When a bilayer of GaSe-type Ga2SSe (S-Ga-Ga-Se from the bottom) on H-MoTe2 with its upper layer shifted 1/6 of the cell's long diagonal from AbA AbbA stacking (sites lettered from the bottom, anions in capitals, strained to a common lattice, AbA BccB is at 1/3) is calculated with r2SCAN+rVV10 (remark: not checked against measurements), the energy relative to AbA BccB stacking is 47.65 meV per unit cell, the interlayer spacing between the facing atomic planes is 3.758 Å and the electrostatic potential step (vacuum above minus below) is 241.2 mV.